formula & case & method & remark & result \\
\hline
reaction of H$_{2}$SO$_{4}$ with MoO$_{2}$(OH)–OMoO$_{2}$OH (model compound for MoO$_{3}$) that cleaves the Mo–O linkage in aqueous solution & reactants plus 3 explicit H2O, preformed etchant complex conc. 1 M, incoming group attaches to the metal first & ωB97M-V/C-PCM//B3LYP-D4 & this method missed its lab check; the metal has fewer neighbors than in many solids, so may react far more easily than its film; the metal may hold too few waters; ωB97M-V's barriers on metals are below measured ones; forms with a further bridge, which can be much lower, were left out & largest free energy barrier at 25 °C measured from the reactants or any preceding minimum 50.6 kJ mol⁻¹; common logarithm of the transition-state theory (TST) rate per bond per second with 1 molar pre-associated etchant at 25 °C 3.9 \\
the aqueous oxidation of the Ge-Ge bond of GeH-Ge at a corner of a ten-atom cage cut from germanium and capped with H, as on a (111) face (a cluster model of germanium) by HO2⁻ & 3 further explicit waters, etchant at 1 mol/L, an alternative to the lowest path found, one-step oxidation & LC-ωPBE-D3(BJ)/SMD//B3LYP-D4 & this method missed its lab check; ωB97M-V's barriers for Ge and SiGe are far above those from measured etch rates & largest free energy barrier at 25 °C measured from the reactants or any preceding minimum 156.5 kJ mol⁻¹ \\
hydrolytic Si–O bond cleavage in the hafnium silicate cluster SiF$_{3}$-OHf(OH)$_{3}$ with aqueous H$_{3}$O⁺ as the acid & associative pathway, 3 additional explicit waters, etchant concentration 1 mol/L & ωB97M-V/SMD//B3LYP-D4 & this method missed its lab check; the metal has fewer neighbors than in many solids, so may react far more easily than its film; the metal may hold too few waters; forms with a further bridge, which can be much lower, were left out & largest free energy barrier at 25 °C measured from the reactants or any preceding minimum 45.5 kJ mol⁻¹; log10 k (Eyring, per bond, k in s⁻¹, 25 °C, 1 M etchant) 4.8 \\
water attack facilitated by H$_{3}$PO$_{4}$(aq) on the SiN_x model cluster SiF$_{3}$-NHSiF$_{3}$ with rupture of the Si–N bond & associative pathway, 3 additional explicit waters, etchant concentration 1 mol/L & ωB97M-V/SMD//B3LYP-D4 & this method missed its lab check; ωB97M-V's Si-N barriers are far below those from measured etch rates & largest free energy barrier at 25 °C measured from the reactants or any preceding minimum 44.9 kJ mol⁻¹; log10 k (Eyring, per bond, k in s⁻¹, 25 °C, 1 M etchant) 4.9 \\
the aqueous cleavage of the Si-O bond of Si(OH)2F-OSiH3 (a cluster model of SiO2) by HF & 2 further explicit waters, etchant at 1 mol/L, associative path & LC-ωPBE-D3(BJ)/SMD//B3LYP-D4 & this method missed its lab check & largest free energy barrier at 25 °C measured from the reactants or any preceding minimum 50.9 kJ mol⁻¹; log10 k (Eyring, per bond, k in s⁻¹, 25 °C, 1 M etchant) 3.9 \\
the aqueous cleavage of the Hf-O bond of Hf(OH)3-OZr(OH)3 (a cluster model of doped or mixed HfO2) by H3PO4 & 3 further explicit waters, etchant at 1 mol/L, a path on which the metal first binds the new group & r2SCAN-D4/SMD//B3LYP-D4 & this method missed its lab check; the metal has fewer neighbors than in many solids, so may react far more easily than its film; the metal may hold too few waters; ωB97M-V's barriers on metals are below measured ones; forms with a further bridge, which can be much lower, were left out & ΔG‡ at 25 °C (maximum rise in G from the reactants or any prior on- or off-path minimum) 55.0 kJ mol⁻¹; log10 k (Eyring, per bond, k in s⁻¹, 25 °C, 1 M etchant) 3.2 \\
aqueous HF$_{2}$⁻ cleavage of the Si-Sb bond of the Si(OH)$_{3}$-SbH$_{2}$ cluster, a model of antimony-doped silicon & associative pathway, 3 additional explicit waters, etchant concentration 1 mol/L & ωB97M-V/SMD//B3LYP-D4 & this method missed its lab check & largest free energy barrier at 25 °C measured from the reactants or any preceding minimum 53.2 kJ mol⁻¹; log10 k (Eyring, per bond, k in s⁻¹, 25 °C, 1 M etchant) 3.5; decimal logarithm of the second-order Eyring rate coefficient per bond in dm³ mol⁻¹ s⁻¹ at 25 °C and infinite dilution 3.5 \\
SiH(SiH$_{3}$)F-SiH$_{3}$ + HO$_{2}$⁻ reaction in water (Si–Si bond oxidation, silicon cluster model) & explicit solvation by 3 extra H2O, etchant conc. 1 M, nonconcerted oxidation, alternate mechanism to the lowest found & ωB97M-V/SMD//B3LYP-D4 & this method missed its lab check; rough, as a constrained structure stands in for a saddle & largest free energy barrier at 25 °C measured from the reactants or any preceding minimum 32.9 kJ mol⁻¹ \\
aqueous cleavage of the Si-Si bond of SiH$_{3}$-SiH$_{3}$ (a cluster model of silicon) by F⁻ & associative pathway, 2 additional explicit waters, etchant concentration 1 mol/L & ωB97M-V/C-PCM//B3LYP-D4 & this method missed its lab check; rough, as its top isn't a saddle & largest free energy barrier at 25 °C measured from the reactants or any preceding minimum 68.0 kJ mol⁻¹; log10 k (Eyring, per bond, k in s⁻¹, 25 °C, 1 M etchant) 0.9 \\
NH$_{3}$-mediated hydrolytic Ge–Ge scission of Ge(OH)$_{3}$-GeH$_{3}$, a cluster model for germanium, in water & associative pathway, 3 additional explicit waters, etchant concentration 1 mol/L & LC-ωPBE-D3(BJ)/SMD//B3LYP-D4 & this method missed its lab check; ωB97M-V's barriers for Ge and SiGe are far above those from measured etch rates & largest free energy barrier at 25 °C measured from the reactants or any preceding minimum 116.7 kJ mol⁻¹; log10 k (Eyring, per bond, k in s⁻¹, 25 °C, 1 M etchant) -7.7 \\
Si-H bond of SiH$_{2}$(NH$_{2}$)-H, a model cluster for hydrogen-rich nitride or polysilazane, oxidized by aqueous HO$_{2}$⁻ & explicit solvation by 3 extra H2O, etchant conc. 1 M, nonconcerted oxidation, alternate mechanism to the lowest found & ωB97M-V/SMD//B3LYP-D4 & this method missed its lab check; rough, as a constrained structure stands in for a saddle; probably too high, as this functional overestimates saddles with a long O-O bond & largest free energy barrier at 25 °C measured from the reactants or any preceding minimum 90.3 kJ mol⁻¹ \\
F⁻-induced Si–N bond scission in SiF$_{3}$-N(SiH$_{3}$)$_{2}$ (a cluster representing silicon nitride) in water & associative alternative to the lowest reaction path identified, at 1 M etchant with 4 more explicit waters & PBE0-D3(BJ)/SMD//B3LYP-D4 & this method missed its lab check; rough, as a constrained structure stands in for a saddle; ωB97M-V's Si-N barriers are far below those from measured etch rates & largest free energy barrier at 25 °C measured from the reactants or any preceding minimum 51.2 kJ mol⁻¹ \\
aqueous reaction in which Cl$_{2}$ oxidizes the germanium cluster model GeH(GeH$_{3}$)$_{2}$-H at its Ge–H bond & 3 additional explicit water molecules, 1 M etchant, single-step oxidation & LC-ωPBE-D3(BJ)/SMD//B3LYP-D4 & this method missed its lab check; rough, as its top isn't a saddle; ωB97M-V's barriers for Ge and SiGe are far above those from measured etch rates & largest free energy barrier at 25 °C measured from the reactants or any preceding minimum 18.4 kJ mol⁻¹; log10 k (Eyring, per bond, k in s⁻¹, 25 °C, 1 M etchant) 9.6 \\
aqueous oxidation of the Si-As bond of SiF3-AsH2 (a cluster model of arsenic-doped silicon) by peracetic acid & 3 additional explicit water molecules, 1 M etchant, stepwise oxidation & LC-ωPBE-D3(BJ)/SMD//B3LYP-D4 & this method missed its lab check & largest free energy barrier at 25 °C measured from the reactants or any preceding minimum 84.5 kJ mol⁻¹; log10 k (Eyring, per bond, k in s⁻¹, 25 °C, 1 M etchant) -2.0 \\
the aqueous cleavage of the Si-O bond of Si(NH2)(OH)2-OSiH3 (a cluster model of silicon oxynitride) by water (helped by H3PO4) & 3 further explicit waters, etchant at 1 mol/L, associative path & ωB97M-V/C-PCM//B3LYP-D4 & this method missed its lab check; probably overstates the barrier, as another protonated group would leave first; rough, as its top isn't a saddle & ΔG‡ at 25 °C (maximum rise in G from the reactants or any prior on- or off-path minimum) 67.1 kJ mol⁻¹; log10 k (Eyring, per bond, k in s⁻¹, 25 °C, 1 M etchant) 1.0 \\
reaction in which HF, acting with the H$_{3}$O⁺ cation, splits the Zr–O bond of ZrF$_{3}$–OSi(OH)$_{3}$ (a cluster model of zirconium silicate) in water & 3 extra explicit H2O, [etchant] = 1 M (pre-associated), not the lowest path found, metal first coordinates the incoming group & LC-ωPBE-D3(BJ)/SMD//B3LYP-D4 & this method missed its lab check; the metal has fewer neighbors than in many solids, so may react far more easily than its film; the metal may hold too few waters; ωB97M-V's barriers on metals are below measured ones; forms with a further bridge, which can be much lower, were left out & largest free energy barrier at 25 °C measured from the reactants or any preceding minimum 37.4 kJ mol⁻¹ \\
Si–N bond cleavage in the silicon nitride cluster model Si(NH$_{2}$)$_{3}$-NH$_{2}$ by HF with H$_{3}$PO$_{4}$ in aqueous solution & 3 additional explicit water molecules, 1 M preassociated etchant, associative pathway & ωB97M-V/C-PCM//B3LYP-D4 & this method missed its lab check; another of the molecules may react from a side branch more easily; ωB97M-V's Si-N barriers are far below those from measured etch rates & ΔG‡ at 25 °C (maximum rise in G from the reactants or any prior on- or off-path minimum) 41.3 kJ mol⁻¹; common logarithm of the transition-state theory (TST) rate per bond per second with 1 molar pre-associated etchant at 25 °C 5.6 \\
attack of H$_{3}$PO$_{4}$(aq) that breaks the Si–N bond of SiF$_{3}$-NHSiH$_{3}$ (a cluster representing silicon nitride) & associative alternative to the lowest reaction path identified, at 1 M etchant with 4 more explicit waters & PBE0-D3(BJ)/SMD//B3LYP-D4 & this method missed its lab check; rough, as a constrained structure stands in for a saddle; ωB97M-V's Si-N barriers are far below those from measured etch rates & largest free energy barrier at 25 °C measured from the reactants or any preceding minimum 49.1 kJ mol⁻¹ \\
aqueous-phase reaction of HF$_{2}$⁻ and NH$_{4}$⁺ with the silicon cluster model SiH(SiH$_{3}$)(OH)-SiH$_{3}$ that breaks the Si–Si bond & 3 additional explicit water molecules, 1 M preassociated etchant, associative pathway & ωB97M-V/C-PCM//B3LYP-D4 & this method missed its lab check & largest free energy barrier at 25 °C measured from the reactants or any preceding minimum 77.7 kJ mol⁻¹; common logarithm of the transition-state theory (TST) rate per bond per second with 1 molar pre-associated etchant at 25 °C -0.8 \\
reaction of H$_{3}$PO$_{4}$ with Si(OH)$_{2}$F–OSiH$_{3}$ (model compound for SiO$_{2}$) that cleaves the Si–O linkage in aqueous solution & associative pathway, 4 additional explicit waters, etchant concentration 1 mol/L & ωB97M-V/C-PCM//B3LYP-D4 & this method missed its lab check & largest free energy barrier at 25 °C measured from the reactants or any preceding minimum 72.4 kJ mol⁻¹; log10 k (Eyring, per bond, k in s⁻¹, 25 °C, 1 M etchant) 0.1 \\
the aqueous cleavage of the Zr-O bond of Zr(OH)3-OZr(OH)3 (a cluster model of ZrO2) by HF & no further explicit waters, etchant at 1 mol/L, a path on which the metal first binds the new group & r2SCAN-D4/SMD//B3LYP-D4 & this method missed its lab check; the metal has fewer neighbors than in many solids, so may react far more easily than its film; the metal may hold too few waters; ωB97M-V's barriers on metals are below measured ones; forms with a further bridge, which can be much lower, were left out & largest free energy barrier at 25 °C measured from the reactants or any preceding minimum 55.1 kJ mol⁻¹; log10 k (Eyring, per bond, k in s⁻¹, 25 °C, 1 M etchant) 3.1 \\
aqueous-phase hydrolysis of the Ga-As linkage by water in the Ga(OH)$_{2}$(H$_{2}$O)-AsH$_{2}$ cluster representing GaAs & extra explicit H2O: 3, medium: pure water, reaction: hydrolysis & PBE0-D3(BJ)/SMD//B3LYP-D4 & this method missed its lab check; the metal has fewer neighbors than in many solids, so may react far more easily than its film; the metal may hold too few waters; ωB97M-V's barriers on metals are below measured ones & largest free energy barrier at 25 °C measured from the reactants or any preceding minimum 65.4 kJ mol⁻¹; decadic logarithm of the Eyring–Polanyi rate per bond in s⁻¹ at 25 °C in neat water 1.3 \\
Si-O hydrolysis of SiF$_{3}$-OGa(OH)$_{2}$(H$_{2}$O)(aq) by H2O (Ga silicate cluster) & model with 3 extra explicit waters, reacting associatively in pure water & PBE0-D3(BJ)/SMD//B3LYP-D4 & this method missed its lab check; the metal has fewer neighbors than in many solids, so may react far more easily than its film; the metal may hold too few waters; forms with a further bridge, which can be much lower, were left out & largest free energy barrier at 25 °C measured from the reactants or any preceding minimum 42.1 kJ mol⁻¹; decadic logarithm of the Eyring–Polanyi rate per bond in s⁻¹ at 25 °C in neat water 5.4 \\
Si-O bond hydrolysis in Si(OH)$_{3}$-OPO(OH)$_{2}$ (cluster model of phosphosilicate glass) in water with NH$_{3}$ assistance & associative alternative to the lowest reaction path identified, at 1 M etchant with 3 more explicit waters & PBE0-D3(BJ)/SMD//B3LYP-D4 & this method missed its lab check & largest free energy barrier at 25 °C measured from the reactants or any preceding minimum 54.4 kJ mol⁻¹ \\
reaction of the OH⁻ anion with AlCl2(H2O)–SbH2 (model compound for AlSb) that cleaves the Al–Sb linkage in water & extra explicit H2O: 3, etchant: 1 mol/L, reaction type: hydrolysis & LC-ωPBE-D3(BJ)/SMD//B3LYP-D4 & this method missed its lab check; the metal has fewer neighbors than in many solids, so may react far more easily than its film; the metal may hold too few waters; ωB97M-V's barriers on metals are below measured ones & largest free energy barrier at 25 °C measured from the reactants or any preceding minimum 30.6 kJ mol⁻¹; log10 k (Eyring, per bond, k in s⁻¹, 25 °C, 1 M etchant) 7.4 \\
Si–O bond-breaking reaction of H$_{3}$PO$_{4}$ with the hafnium silicate cluster Si(OH)$_{3}$-OHf(OH)$_{3}$ in water & associative pathway, 3 additional explicit waters, etchant concentration 1 mol/L & LC-ωPBE-D3(BJ)/SMD//B3LYP-D4 & this method missed its lab check; the metal has fewer neighbors than in many solids, so may react far more easily than its film; the metal may hold too few waters; forms with a further bridge, which can be much lower, were left out & largest free energy barrier at 25 °C measured from the reactants or any preceding minimum 75.3 kJ mol⁻¹; log10 k (Eyring, per bond, k in s⁻¹, 25 °C, 1 M etchant) -0.4 \\
the aqueous cleavage of the Al-O bond of AlCl2(H2O)-OAl(OH)2(H2O) (a cluster model of Al2O3) by H2O2 (keeping its O-O bond) & 3 further explicit waters, etchant at 1 mol/L, a path on which the metal first binds the new group & PBE0-D3(BJ)/SMD//B3LYP-D4 & this method missed its lab check; the metal has fewer neighbors than in many solids, so may react far more easily than its film; the metal may hold too few waters; ωB97M-V's barriers on metals are below measured ones; forms with a further bridge, which can be much lower, were left out & largest free energy barrier at 25 °C measured from the reactants or any preceding minimum 59.5 kJ mol⁻¹; log10 k (Eyring, per bond, k in s⁻¹, 25 °C, 1 M etchant) 2.4 \\
aqueous-phase hydrolysis of the Cd-Se linkage by H$_{3}$O⁺ in the Cd(OH)(H$_{2}$O)$_{2}$-SeH cluster representing CdSe & with 3 extra water molecules treated explicitly, 1 mol L⁻¹ etchant, via hydrolysis & ωB97M-V/C-PCM//B3LYP-D4 & this method missed its lab check; a structure keeps a stray imaginary mode; the metal has fewer neighbors than in many solids, so may react far more easily than its film; the metal may hold too few waters; ωB97M-V's barriers on metals are below measured ones & largest free energy barrier at 25 °C measured from the reactants or any preceding minimum 53.9 kJ mol⁻¹; log10 k (Eyring, per bond, k in s⁻¹, 25 °C, 1 M etchant) 3.4 \\
aqueous SiH(GeH$_{3}$)$_{2}$-OH + HF + H$_{3}$O⁺ reaction (Si–O cleavage, SiGe cluster model) & 3 additional explicit water molecules, 1 M preassociated etchant, associative pathway & ωB97M-V/C-PCM//B3LYP-D4 & this method missed its lab check & largest free energy barrier at 25 °C measured from the reactants or any preceding minimum 47.5 kJ mol⁻¹; common logarithm of the transition-state theory (TST) rate per bond per second with 1 molar pre-associated etchant at 25 °C 4.5 \\
water-induced splitting of the Si–N linkage of Si(NH$_{2}$)$_{2}$(OH)-NHSiH$_{3}$ (a molecular model of silicon nitride) in aqueous media & model with 6 extra explicit waters, reacting associatively in pure water & r2SCAN-D4/SMD//B3LYP-D4 & this method missed its lab check; ωB97M-V's Si-N barriers are far below those from measured etch rates & largest free energy barrier at 25 °C measured from the reactants or any preceding minimum 36.5 kJ mol⁻¹; decadic logarithm of the Eyring–Polanyi rate per bond in s⁻¹ at 25 °C in neat water 6.4 \\
aqueous oxidation of the Si-H bond of Si(CH3)3-H (a cluster model of hydrogen-rich SiC or SiCO) by HO2⁻ & 3 additional explicit water molecules, 1 M etchant, stepwise oxidation & ωB97M-V/C-PCM//B3LYP-D4 & this method missed its lab check & largest free energy barrier at 25 °C measured from the reactants or any preceding minimum 104.6 kJ mol⁻¹; log10 k (Eyring, per bond, k in s⁻¹, 25 °C, 1 M etchant) -5.5 \\
aqueous cleavage of the Si-Sb bond of SiF3-SbH2 (a cluster model of antimony-doped silicon) by HF & associative alternative to the lowest reaction path identified, at 1 M etchant with 3 more explicit waters & ωB97M-V/SMD//B3LYP-D4 & this method missed its lab check & largest free energy barrier at 25 °C measured from the reactants or any preceding minimum 66.3 kJ mol⁻¹ \\